Simulation summary

Compound  Space group  Case  Method  Remark  Result  experiment
CdBi2O6  Pmn21  -  MACE-MPA-0+D3(BJ) (machine-learned potential)  -  Debye temperature derived from elastic moduli 330.2 K  -
CdTe  -  (110) film, about 14 Å thick  DFT-PBEsol  -  cell length a 4.575 Å; cell parameter along the b axis 6.470 Å; mean distance to the closest neighbouring atom 2.768 Å; thickness between the outermost atoms 11.91 Å  -
Cd₂TeSe  #115  -  r2SCAN+rVV10  doubtful: it includes the strain energy of another functional's geometry  alloy formation enthalpy from the F-43m parent compounds CdTe and CdSe 14.45 meV/atom  -
GeSiO₄  #4  (001) slab, 21.4 Å thick layer  DFT-PBE  -  EA 5.49 eV  -
orthorhombic tridymite (SiO₂)  #20  (110) slab, 8.8 Å thick layer  DFT-PBE  -  E_surf 1.49 J/m^2  SiO2 (amorphous, fused silica): mean surface energy = 0.3 J/m² (approximate, solid-vapour)
GeSb₂Te₄  #160  freestanding sheet, 2-layer-thick film  DFT-PBEsol  doubtful  electron work function 5.19 eV  -
SnPtS₂Se₂  #10  freestanding sheet, 3-layer-thick film  HSE06@PBE  -  calculated VBM–CBM gap 1.60 eV  -
Li₃PS₄  #42  silicon replacing phosphorus (SiP), at a (110) biaxial strain of -0.75% (ordered structure's axes), site fraction 1/4  DFT-HSE06  -  calculated widest DOS gap near the Fermi level EF 3.846 eV; calculated energy gap between occupied and unoccupied states 0.000 eV  -